Calculated properties

Within RPBE ΔSCF on r2SCAN+rVV10 geometries, an O atom (in O2; bonded to O, and to Ir of the surface) of reacted O3 (split into O2 (on Ir) and O (on Ir)) on clean Ir(111) surface (at a coverage of 0.98/nm²) (remark: other products may be lower) is found to have an O 1s core-level binding energy (CLBE, Fermi-level reference, aligned to one measured peak) of 530.51 eV.

Within HSE06 ΔSCF on r2SCAN+rVV10 geometries, an O atom (in C5HF6O2, which has no bond to the surface; bonded to C; accepting an H bond from O; one of 2 alike) of reacted hexafluoroacetylacetone (enol) (split into C5HF6O2 (with no bond to the surface) and H (on N)) on amorphous Si2N2O with 1.7 NH2, 3.4 OH and 3.4 NH per nm² (at a coverage of 0.85/nm²) (remark: its lab check passed, but had no case like this; one small patch, and a learned potential made the glass; the surface is metastable, as it has a lower form; other products may be lower) is found to have an O 1s binding energy (referenced to the vacuum level of the adsorbate-free surface, calibrated to one measured line) of 535.88 eV and an O 1s binding energy shift relative to the substrate peak of -0.43 eV.

Within HSE06 ΔSCF on r2SCAN+rVV10 geometries, an O atom (in C5H7O2; bonded to C, and to Hf of the surface) of reacted acetylacetone (enol) (split into C5H7O2 (on Hf) and H (on N)) on aminated m-HfO2(001) (3.8 μ-NH2 nm⁻², 3.8 μ-OH nm⁻²) (at a coverage of 0.95/nm²) (remark: its lab check passed, but had no case like this; the surface is metastable, as it has a lower form; other products may be lower) is found to have an O 1s binding energy (referenced to the vacuum level of the adsorbate-free surface, calibrated to one measured line) of 536.51 eV and an O 1s binding energy shift relative to the substrate peak of 1.82 eV.

Within r2SCAN ΔSCF on r2SCAN+rVV10 geometries, a surface O atom (bonded to H and Si, and to Al of the adsorbate; donating an H bond to O; 0.1 Å below the adsorbate-free surface's top heavy atom) beside intact adsorbed AlMeCl2 on amorphous SiO2 with 4.1 OH per nm² (coverage 0.69 per nm²) (remark: its lab check passed, but had no case like this; one small patch, and a learned potential made the glass; the surface is metastable, as it has a lower form) is found to have an O 1s binding energy (referenced to the vacuum level of the adsorbate-free surface, calibrated to one measured line) of 539.26 eV, an O 1s binding energy shift relative to the substrate peak of 1.06 eV, an initial-state contribution to the O 1s core-level shift relative to the substrate peak of 0.90 eV and a final-state component of the O 1s CLS (referenced to the substrate line) of 0.16 eV.